transition-state theory on optB88-vdW//r2SCAN+rVV10 run on amorphous SiO2 with 4.1 OH per nm², reaction O-H* + Hf(OtBu)4 → O-Hf(OtBu)3* + tBuOH (Hf(OtBu)4 = tetrakis(tert-butoxo)hafnium) at a full inhibitor layer of acetic acid (bound by AcOH + OH* → C2H3O2* + H2O; 3.4 per nm²), less one molecule per cell,, 1.45 nm² cell, gas at 10 Pa (remark: not checked against measurements; one patch of a glass that a learned potential made; the separated products may be too high; the slab has a lower form; with estimated vibrations) finished: log10 of the rate coefficient for desorption of the gaseous product in s⁻¹ at 250 °C = 12.7